DFT results

Hf substituting for Ti in amorphous Ru₅₀Ti₅₀, averaged over the different sites; PBEsol on r²SCAN geometries (remark: the same calculation in r2SCAN missed its lab check; a learned potential made the glass; some hops don't start from their lowest state; only 1 site gave a value; sites were chosen for an easy hop of the host's atom); difference in vacancy-mediated diffusion activation energy from Ti self-diffusion, taken as barrier difference less vacancy binding energy: -0.42 eV
Ag substituting for Ti in amorphous Ru₅₀Ti₅₀, averaged over the different sites; r²SCAN (remark: this method missed its lab check; a learned potential made the glass; only 1 site gave a value; sites were chosen for an easy hop of the host's atom); difference in vacancy-mediated diffusion activation energy from Ti self-diffusion, taken as barrier difference less vacancy binding energy: -0.50 eV